DFT results

Within HSEsol, the (010) surface of TaNi4Ga intermetallic in C2/m (d_slab = 11.7 Å) is found to have a density of states N(E) averaged over approximately E_F ± 0.2 eV of 0.398 states/eV per atom.
Within DFT-PBEsol, Ti5WZn2 intermetallic in I4/mmm is found to have a density of states N(E) averaged over approximately E_F ± 0.2 eV of 1.392 states/eV per atom, an elastic stiffness c11 of 225.7 GPa, an elastic stiffness c12 of 76.70 GPa, an elastic stiffness c13 of 115.2 GPa, an elastic stiffness c33 of 153.4 GPa and an elastic stiffness c44 of 65.42 GPa.
TiRh2Sn intermetallic in I4/mmm was studied in DFT-PBEsol, where its density of states N(E) averaged over approximately E_F ± 0.2 eV equals 0.582 states/eV per atom, its avg. Fermi velocity v_F equals 2.476 10⁵ m/s, its G_VRH equals 79.83 GPa, its Hill-averaged Young's modulus equals 212.2 GPa, its elastic stiffness c11 equals 269.9 GPa and its elastic stiffness c12 equals 173.5 GPa.
Within r2SCAN+SOC, the (110) surface of PdAuSn in I4mm (12.5 Å film) is found to have a density of states N(E) averaged over approximately E_F ± 0.2 eV of 0.291 states/eV per atom.
CaLaNiCu intermetallic in Amm2 was studied in optPBE-vdW, where its density of states N(E) averaged over approximately E_F ± 0.2 eV equals 0.771 states/eV per atom and its avg. Fermi velocity v_F equals 3.423 10⁵ m/s.
Within MS-PBEl, Sc6Sn2O (scandium tin oxide) in Fm-3m is found to have a density of states N(E) averaged over approximately E_F ± 0.2 eV of 1.217 states/eV per atom.
The (100) surface of BaMnIrAs2 (barium manganese iridium arsenide) in I-4m2 (d_slab = 3.9 Å) was studied in DFT-HSE06 (remark: not the ground state), where its density of states N(E) averaged over approximately E_F ± 0.2 eV equals 0.145 states/eV per atom and its largest atomic spin magnetic moment equals 4.266 Bohr magnetons.
Within DFT-PBEsol, the (11-20) surface of MoPd3 in R-3m (4.1 Å film) is found to have a density of states N(E) averaged over approximately E_F ± 0.2 eV of 1.345 states/eV per atom.